a-In-Zn-O (cation ratio In:Zn = 1:3), 11 O atoms (those within 4 Å of the defect) at interstitial H (charge -1; as H on metal; nearest metals Zn at 1.7 Å, Zn at 1.8 Å, In at 2.7 Å, Zn at 2.7 Å and Zn at 2.9 Å) by r2SCAN (remark: not checked against measurements; a learned potential made the glass; usually not the lowest form at this charge; without the cell's charged background, about 0.2 eV higher per unit of positive charge) -> mean initial-state chemical shift in O 1s binding energy with respect to the same sites in the defect-free host 0.01 eV